Ge₃InSr₂Zn₄ (space group P-4m2); DFT (r2SCAN); plasma frequency 4.29 eV; Fermi-surface rms average of vF 8.49 ×10⁵ m/s; electrical resistivity times electron MFP 25.8 ×10⁻¹⁶ Ω m²; lowest plasma frequency ωp 1.24 eV; ωp,max 5.18 eV; ρ0λ along the best axis 18.1 ×10⁻¹⁶ Ω m²
GeAs (space group R-3m); r2SCAN+rVV10; plasma frequency 1.02 eV; Fermi-surface rms average of vF 4.65 ×10⁵ m/s; electrical resistivity times electron MFP 224 ×10⁻¹⁶ Ω m²; lowest plasma frequency ωp 0.86 eV; ωp,max 1.29 eV; ρ0λ along the best axis 151 ×10⁻¹⁶ Ω m²
Au₂Mg₇Sn (space group I4/mmm); DFT (r2SCAN); plasma frequency 5.56 eV; Fermi-surface rms average of vF 9.43 ×10⁵ m/s; electrical resistivity times electron MFP 15.4 ×10⁻¹⁶ Ω m²; lowest plasma frequency ωp 5.13 eV; ωp,max 5.77 eV; ρ0λ along the best axis 14.2 ×10⁻¹⁶ Ω m²
NiCu2Au (space group I4/mmm); DFT (r2SCAN); plasma frequency 6.13 eV; Fermi-surface rms average of vF 6.10 ×10⁵ m/s; electrical resistivity times electron MFP 8.61 ×10⁻¹⁶ Ω m²; lowest plasma frequency ωp 6.11 eV; ωp,max 6.16 eV; ρ0λ along the best axis 8.58 ×10⁻¹⁶ Ω m²
LaAg2Sn (space group P63/mmc); DFT (r2SCAN); plasma frequency 3.70 eV; Fermi-surface rms average of vF 3.74 ×10⁵ m/s; electrical resistivity times electron MFP 16.0 ×10⁻¹⁶ Ω m²; lowest plasma frequency ωp 3.21 eV; ωp,max 3.92 eV; ρ0λ along the best axis 15.0 ×10⁻¹⁶ Ω m²
GaLa₂Ni₃ (space group P6₃/mmc); DFT (r2SCAN); plasma frequency 3.40 eV; Fermi-surface rms average of vF 3.41 ×10⁵ m/s; electrical resistivity times electron MFP 16.8 ×10⁻¹⁶ Ω m²; lowest plasma frequency ωp 2.87 eV; ωp,max 3.64 eV; ρ0λ along the best axis 14.2 ×10⁻¹⁶ Ω m²
Y3Pd4Zn4 (space group Immm); DFT (r2SCAN); plasma frequency 3.86 eV; Fermi-surface rms average of vF 5.02 ×10⁵ m/s; electrical resistivity times electron MFP 17.4 ×10⁻¹⁶ Ω m²; lowest plasma frequency ωp 3.22 eV; ωp,max 4.78 eV; ρ0λ along the best axis 11.8 ×10⁻¹⁶ Ω m²
CaY2ScAs4 (space group P2/m); DFT (r2SCAN); plasma frequency 3.05 eV; Fermi-surface rms average of vF 4.99 ×10⁵ m/s; electrical resistivity times electron MFP 28.3 ×10⁻¹⁶ Ω m²; lowest plasma frequency ωp 2.87 eV; ωp,max 3.19 eV; ρ0λ along the best axis 26.3 ×10⁻¹⁶ Ω m²
Au₅Ca₆Sb (space group Immm); DFT (r2SCAN); plasma frequency 3.91 eV; Fermi-surface rms average of vF 5.65 ×10⁵ m/s; electrical resistivity times electron MFP 19.8 ×10⁻¹⁶ Ω m²; lowest plasma frequency ωp 3.17 eV; ωp,max 4.45 eV; ρ0λ along the best axis 15.9 ×10⁻¹⁶ Ω m²
Ag₄BiP₁₀ (space group R3m); DFT (r2SCAN); plasma frequency 2.16 eV; Fermi-surface rms average of vF 4.72 ×10⁵ m/s; electrical resistivity times electron MFP 51.9 ×10⁻¹⁶ Ω m²; lowest plasma frequency ωp 1.49 eV; ωp,max 2.42 eV; ρ0λ along the best axis 42.1 ×10⁻¹⁶ Ω m²
Sn₂Sr₃ (space group P4/mbm); DFT (r2SCAN); plasma frequency 1.90 eV; Fermi-surface rms average of vF 2.93 ×10⁵ m/s; electrical resistivity times electron MFP 48.3 ×10⁻¹⁶ Ω m²; lowest plasma frequency ωp 1.11 eV; ωp,max 2.90 eV; ρ0λ along the best axis 25.3 ×10⁻¹⁶ Ω m²
Rb2MnNp2Te6 (space group C2/m); r2SCAN+rVV10; plasma frequency 0.99 eV; Fermi-surface rms average of vF 1.48 ×10⁵ m/s; electrical resistivity times electron MFP 86.4 ×10⁻¹⁶ Ω m²; lowest plasma frequency ωp 0.16 eV; ωp,max 1.31 eV; ρ0λ along the best axis 52.6 ×10⁻¹⁶ Ω m²
Cu₂PdPt₃ (space group Fddd); DFT (r2SCAN); plasma frequency 2.86 eV; Fermi-surface rms average of vF 2.12 ×10⁵ m/s; electrical resistivity times electron MFP 14.9 ×10⁻¹⁶ Ω m²; lowest plasma frequency ωp 2.49 eV; ωp,max 3.14 eV; ρ0λ along the best axis 12.3 ×10⁻¹⁶ Ω m²
Co₄FeZn₂ (space group Cmmm); DFT (r2SCAN); plasma frequency 6.06 eV; Fermi-surface rms average of vF 5.35 ×10⁵ m/s; electrical resistivity times electron MFP 9.93 ×10⁻¹⁶ Ω m²; lowest plasma frequency ωp 5.88 eV; ωp,max 6.25 eV; ρ0λ along the best axis 8.45 ×10⁻¹⁶ Ω m²
Au₆Ca₃CuGe₄ (space group Imm2); DFT (r2SCAN); plasma frequency 3.69 eV; Fermi-surface rms average of vF 5.75 ×10⁵ m/s; electrical resistivity times electron MFP 22.7 ×10⁻¹⁶ Ω m²; lowest plasma frequency ωp 2.65 eV; ωp,max 5.05 eV; ρ0λ along the best axis 12.9 ×10⁻¹⁶ Ω m²
Zr3FeGe2 (space group Pnma); DFT (r2SCAN); plasma frequency 1.63 eV; Fermi-surface rms average of vF 2.07 ×10⁵ m/s; electrical resistivity times electron MFP 40.3 ×10⁻¹⁶ Ω m²; lowest plasma frequency ωp 1.52 eV; ωp,max 1.73 eV; ρ0λ along the best axis 35.8 ×10⁻¹⁶ Ω m²
La2Pt4AlGe3 (space group P-4m2); DFT (r2SCAN); plasma frequency 4.19 eV; Fermi-surface rms average of vF 4.94 ×10⁵ m/s; electrical resistivity times electron MFP 14.8 ×10⁻¹⁶ Ω m²; lowest plasma frequency ωp 2.48 eV; ωp,max 4.82 eV; ρ0λ along the best axis 11.1 ×10⁻¹⁶ Ω m²
InMg₂Rh₄Sc (space group P4/mmm); DFT (r2SCAN); plasma frequency 4.95 eV; Fermi-surface rms average of vF 6.37 ×10⁵ m/s; electrical resistivity times electron MFP 13.4 ×10⁻¹⁶ Ω m²; lowest plasma frequency ωp 4.65 eV; ωp,max 5.10 eV; ρ0λ along the best axis 12.8 ×10⁻¹⁶ Ω m²
stage-1 C₆Eu; DFT (r2SCAN); plasma frequency 4.83 eV; Fermi-surface rms average of vF 6.44 ×10⁵ m/s; electrical resistivity times electron MFP 14.3 ×10⁻¹⁶ Ω m²; lowest plasma frequency ωp 1.47 eV; ωp,max 5.82 eV; ρ0λ along the best axis 9.96 ×10⁻¹⁶ Ω m²
C₂GaSSc₄ (space group P-6m2); DFT (r2SCAN); plasma frequency 3.01 eV; Fermi-surface rms average of vF 3.84 ×10⁵ m/s; electrical resistivity times electron MFP 37.0 ×10⁻¹⁶ Ω m²; lowest plasma frequency ωp 0.16 eV; ωp,max 3.69 eV; ρ0λ along the best axis 24.8 ×10⁻¹⁶ Ω m²
Pd6Cu2Ag (space group P-6m2); DFT (r2SCAN); plasma frequency 6.20 eV; Fermi-surface rms average of vF 4.58 ×10⁵ m/s; electrical resistivity times electron MFP 7.29 ×10⁻¹⁶ Ω m²; lowest plasma frequency ωp 4.59 eV; ωp,max 6.86 eV; ρ0λ along the best axis 5.77 ×10⁻¹⁶ Ω m²
Au₂La₃Rh₇ (space group R-3m); DFT (r2SCAN); plasma frequency 2.88 eV; Fermi-surface rms average of vF 3.11 ×10⁵ m/s; electrical resistivity times electron MFP 19.8 ×10⁻¹⁶ Ω m²; lowest plasma frequency ωp 2.03 eV; ωp,max 3.22 eV; ρ0λ along the best axis 16.0 ×10⁻¹⁶ Ω m²
AuGa₃Hf₃ (space group C2/m); DFT (r2SCAN); plasma frequency 2.83 eV; Fermi-surface rms average of vF 3.01 ×10⁵ m/s; electrical resistivity times electron MFP 21.2 ×10⁻¹⁶ Ω m²; lowest plasma frequency ωp 2.59 eV; ωp,max 3.12 eV; ρ0λ along the best axis 17.5 ×10⁻¹⁶ Ω m²
Ac₂CeCrO₆ (space group Fm-3m); r2SCAN+U; plasma frequency 0.76 eV; Fermi-surface rms average of vF 1.43 ×10⁵ m/s; electrical resistivity times electron MFP 242 ×10⁻¹⁶ Ω m²
CoIr₆Ru₅ (space group Immm); DFT (r2SCAN); plasma frequency 4.88 eV; Fermi-surface rms average of vF 3.80 ×10⁵ m/s; electrical resistivity times electron MFP 8.63 ×10⁻¹⁶ Ω m²; lowest plasma frequency ωp 4.50 eV; ωp,max 5.20 eV; ρ0λ along the best axis 7.77 ×10⁻¹⁶ Ω m²
C₂SiSnTi₄ (space group P-6m2); DFT (r2SCAN); plasma frequency 4.27 eV; Fermi-surface rms average of vF 4.83 ×10⁵ m/s; electrical resistivity times electron MFP 14.1 ×10⁻¹⁶ Ω m²; lowest plasma frequency ωp 3.10 eV; ωp,max 4.74 eV; ρ0λ along the best axis 11.3 ×10⁻¹⁶ Ω m²
In₃Nb₁₂Zn (space group Pmmm); DFT (r2SCAN); plasma frequency 3.11 eV; Fermi-surface rms average of vF 2.21 ×10⁵ m/s; electrical resistivity times electron MFP 12.5 ×10⁻¹⁶ Ω m²; lowest plasma frequency ωp 2.94 eV; ωp,max 3.20 eV; ρ0λ along the best axis 11.9 ×10⁻¹⁶ Ω m²
Cu₂GaLa₃ (space group Cmmm); DFT (r2SCAN); plasma frequency 3.48 eV; Fermi-surface rms average of vF 3.73 ×10⁵ m/s; electrical resistivity times electron MFP 17.9 ×10⁻¹⁶ Ω m²; lowest plasma frequency ωp 3.23 eV; ωp,max 3.59 eV; ρ0λ along the best axis 16.8 ×10⁻¹⁶ Ω m²
GeNbTi (space group P4/nmm); DFT (r2SCAN); plasma frequency 2.88 eV; Fermi-surface rms average of vF 3.26 ×10⁵ m/s; electrical resistivity times electron MFP 21.4 ×10⁻¹⁶ Ω m²; lowest plasma frequency ωp 2.67 eV; ωp,max 2.98 eV; ρ0λ along the best axis 20.2 ×10⁻¹⁶ Ω m²
MgRhSb (space group Pnma); DFT (r2SCAN); plasma frequency 3.57 eV; Fermi-surface rms average of vF 4.07 ×10⁵ m/s; electrical resistivity times electron MFP 17.9 ×10⁻¹⁶ Ω m²; lowest plasma frequency ωp 2.57 eV; ωp,max 4.62 eV; ρ0λ along the best axis 11.0 ×10⁻¹⁶ Ω m²
AlMg₄Y₅ (space group P4/mmm); DFT (r2SCAN); plasma frequency 2.69 eV; Fermi-surface rms average of vF 3.35 ×10⁵ m/s; electrical resistivity times electron MFP 25.2 ×10⁻¹⁶ Ω m²; lowest plasma frequency ωp 2.29 eV; ωp,max 2.87 eV; ρ0λ along the best axis 21.7 ×10⁻¹⁶ Ω m²
AlCu₃Ga₄La₂ (space group P-4m2); DFT (r2SCAN); plasma frequency 4.71 eV; Fermi-surface rms average of vF 6.31 ×10⁵ m/s; electrical resistivity times electron MFP 15.0 ×10⁻¹⁶ Ω m²; lowest plasma frequency ωp 3.72 eV; ωp,max 5.13 eV; ρ0λ along the best axis 12.5 ×10⁻¹⁶ Ω m²